First-principles data

bare Cu(100) surface, C atom (bonded to 3 C and Ru) of intact adsorbed Ru(EtCp)2, 0.99 nm⁻² coverage by PBEsol ΔSCF on r2SCAN+rVV10 geometries (remark: not checked against measurements; partly dissociated, with a bond stretched by over 18%) => core-level C 1s binding-energy shift (relative to C bonded to 3 C and Ru in gaseous Ru(EtCp)2, after adding the adsorbate-free surface's work function) -0.47 eV
I-covered CoSi2(111), Si-Co-Si trilayer terminated (8.2 I per nm², starting from the bare surface), reaction 1/2 I2(g) → I(surface), surface area of 1.10 nm² per cell by r2SCAN+rVV10 (remark: not checked against measurements) => mean ΔE_rxn from zero up to this coverage -1.44 eV, coverage-averaged reaction energy, 3.6 nm⁻² → this coverage -1.27 eV
(V_O + N) complex near the interface of an amorphous Al2O3 layer on ZnO(11-20), 0.5 Å deep in a-Al2O3, measured from interface 1 by HSE06 (remark: one site in one model; the glass itself may hold the carrier; includes a wider rearrangement of the stack; this method missed its lab check) => ε(+3/+2) − E_VBM, ZnO 0.80 eV, ε(+2/+1) − E_VBM, ZnO 0.89 eV
amorphous InGaZnO_x (In/Ga/Zn molar ratio 2/1/3), O atom (bonded to 2 In, 1 Ga and 1 Zn; 2.53 Å from the defect) at interstitial H (charge +1; as a hydroxyl; nearest metals In at 2.5 Å, In at 2.6 Å, Ga at 2.6 Å, Zn at 2.7 Å and In at 2.7 Å) by r2SCAN (remark: not checked against measurements; a learned potential made the glass; without the cell's charged background, about 0.2 eV higher per unit of positive charge; with the core hole its sign may differ) => O 1s binding energy shift in the initial-state approximation, relative to the O mean in the pristine film 0.51 eV, change in the atom's initial-state O 1s binding energy on introducing the defect 0.08 eV
α-cristobalite SiO2(101) with a single-silanol density of 4.9 nm⁻², band of the symmetric N-C stretch of CH3 bonded to N (mixed with the N-N stretch of NH bonded to Hf and N; one mode per cell) at the reacting site after the step O-HfCl3* + Me2NNH2 → O-HfCl2(NHNMe2)* + HCl (earlier: HfCl4 binds at O-H and loses Cl as HCl), in-plane cell area of 1.6 nm² by rev-vdW-DF2 (remark: the product may have lower forms) => average length of the bonds undergoing the stretching vibration 1.475 angstrom
InGaZnO4 (P2/m), Ga on Zn's site next to a vacancy of In, with its cations ordered, on the In site with 6 O neighbours at a mean 2.19 Å, net spin 2 μB at charge 0 and 1 μB at charge -1 by HISS (remark: one charge is never the lowest (negative U); the same atoms are lower as another defect; from an extrapolated curve; such barriers missed their lab check, and real ones can be far lower) => classical e⁻ capture barrier (CCD curve crossing, q_initial = 0) 0.22 eV
Pd substituting for Cu in amorphous Cu50Ta50, averaged over sites by RPBE on r2SCAN geometries (remark: not checked against measurements; a learned potential made the glass; only 2 sites gave a value; sites were chosen for an easy hop of the host's atom) => defect-pair binding energy with a neighbouring V_Cu (positive: attractive, negative: repulsive) 0.04 eV, migration barrier into a neighboring Cu vacancy 0.54 eV
isolated slab with 8 metal-atom layers built from bulk P42/nmc Hf0.5Zr0.5O2 in the (112) orientation, indexed with a = 3.6 Å, b = 3.6 Å, c = 5.2 Å, alternating Hf/Zr layers, coverage of 1 NH3 per 37 Å² surface cell on each side by one-shot HSE06 on r2SCAN+rVV10 orbitals and geometries (remark: not checked against measurements; it may have no barrier to the lower form; rough, as the bare film leaves this phase; only metastable) => E_ads per NH3 on the clean slab (negative if exothermic) -1.168 eV
gaseous BCl2(hfac), name: dichloro(hexafluoroacetylacetonato)borane by binary-encounter-Bethe (BEB) theory on G0W0 levels//ωB97X-D3(BJ) (remark: this method missed its lab check) => maximum total electron ionization cross section σ_max 25.1 Å²
CH3CH2O on the Rh(111) surface at a hexafluoroacetylacetonate precoverage of 1.3 nm⁻², 1.57 nm² cell, hfac: hexafluoroacetylacetonate by r2SCAN+rVV10//rev-vdW-DF2 (remark: the same calculation in rev-vdW-DF2 missed its lab check on clean surfaces; the slab's lower magnetic state isn't used; the clean surface's cell may differ in width) => ΔE_ads relative to the clean surface (positive = weaker adsorption) -0.21 eV
bare β-Si3N4 (0001) surface, surface Si atom (bonded to 3 N, and to N of the adsorbate; 0.2 Å below the adsorbate-free surface's top heavy atom; Si-N 1.63 to 1.79 Å, Si-adsorbate N 1.86 Å) beside intact adsorbed SiH2(NEt2)2, 0.67 nm⁻² coverage by HSE06 ΔSCF on r2SCAN+rVV10 geometries (remark: its lab check passed, but had no case like this; the surface is metastable, as it has a lower form; partly dissociated, with a bond stretched by over 18%; at best metastable, as a reacted form is lower) => Si 2p3/2 BE (vs. E_vac of the adsorbate-free surface, one-point calibration to experiment) 106.79 eV, Si 2p3/2 chemical shift referenced to the substrate's own Si 2p3/2 line -0.02 eV
complex of RuH3Cl with AlH2Cl formed when RuH2Cl2 and AlH3 exchange ligands in the gas phase, triplet state by ωB97M-V//ωB97X-D3(BJ) (remark: not checked against measurements) => enthalpy relative to the separated reactants at 298 K -183.8 kJ mol⁻¹
β-Ga2O3 (C2/m), Fe_Ga-C_O complex, charge +3, spin 2, on the Ga site with 6 O at a mean 2.00 Å and the O site with 3 Ga at a mean 1.87 Å, about Cs symmetry, nucleus: Fe with 3 O at 1.97 to 2.15 Å and 1 C at 2.49 Å, part of the defect and with the most spin by r2SCAN on HSE06 geometries => Voronoi spin population of the atom 3.578 electrons
amorphous In-Zn mixed oxide with a molar In-to-Zn ratio of 5:1, O atom (bonded to 3 In; 2.59 Å from the defect) at an O vacancy (charge +2; the missing O was bonded to 4 In; nearest metals In at 2.2 Å, In at 2.2 Å, In at 2.4 Å, In at 2.4 Å and In at 3.0 Å) by HSE06 on r2SCAN geometries (remark: such values missed their lab check; a learned potential made the glass) => ¹⁷O NMR quadrupolar coupling parameter C_Q 5.30 MHz
Ge3N4 (P63/m), β-Si3N4 type, pure shear stress on the (01-10) plane in the [0001] direction by r2SCAN => lowest zone-center optical phonon frequency at 21% shear strain (negative if imaginary) 3.20 THz
ordered Mg0.5Zn0.5Se (P-4m2), Sr_Zn, ordered alloy, elemental reference states for all atomic chemical potentials by HSE06 (remark: not checked against measurements) => formation energy with the Fermi level at midgap -1.34 eV, ground-state defect charge for E_F − E_V = E_g/2 0.00 e, E_f(q = 0, E_F = E_VBM) -1.34 eV